DFT results

Task: estimate the r²SCAN+rVV10 result for La₂Si₂O₇(001) (P2₁/c) with a Cr₃C(010) (Pnma) overlayer (remark: this method failed a lab check: work of separation).
Answer: work of separation 1.92 J/m²

Q: What does r²SCAN+rVV10 give for KF(100) (Fm3̄m) with a ScRh₃(110) (Pm3̄m) overlayer, lattice match 2 (remark: this method failed a lab check: work of separation)?
A: The work of separation is 0.812 J/m².

Task: estimate the r²SCAN+rVV10 result for CuAlS₂(110) (I4̄2d) with a HfO₂(100) (P4₂/nmc) overlayer.
Answer: work of separation 1.93 J/m², shortest distance across 1.82 Å and interface dipole -2.66 eV

Q: What does r²SCAN+rVV10 give for P-31m Ta2N(10-10) on P42/mbc SeO2(100) (remark: this method failed a lab check: work of separation)?
A: The work of separation is 4.32 J/m².

Q: What does r²SCAN+rVV10 give for Fm-3m MgS(100) on P63mc AlN(11-20)?
A: The work of separation is 2.44 J/m², the shortest distance across is 2.08 Å and the interface dipole is -0.493 eV.

Q: What does r²SCAN+rVV10 give for Pb(111) (Fm3̄m) with a Tl(0001) (P6₃/mmc) overlayer?
A: The work of separation is 0.992 J/m², the shortest distance across is 3.46 Å and the contact potential is -0.0248 eV.

Task: estimate the r²SCAN+rVV10 result for TaO₂(110) (P4₂/mnm) with a Cu₃Sn(100) (Pmmn) overlayer, lattice match 4.
Answer: work of separation 1.05 J/m², shortest distance across 2.08 Å and contact potential 1.27 eV

Task: estimate the r²SCAN+rVV10 result for ZnO(112̄0) (P6₃mc) with a Ca₂GeO₄(010) (Pnma) overlayer, lattice match 2.
Answer: work of separation 1.27 J/m², shortest distance across 1.89 Å and interface dipole -1.60 eV